First-principles data

r2SCAN+rVV10 run on hydroxylated monoclinic ZrO2(001), with 7.5 bridging OH per nm², reaction O-H* + O-Zr(C5H5)(NMe2)2* → (O)2Zr(C5H5)(NMe2)* + HNMe2 (later ligand exchange; following O-H* + ZrCp(NMe2)3 → O-Zr(C5H5)(NMe2)2* + HNMe2; the grafted Zr is bonded to two O and one OH of the surface), 1.07 nm² cell finished: ZPE correction to the reaction energy, to the separated products = -0.02 eV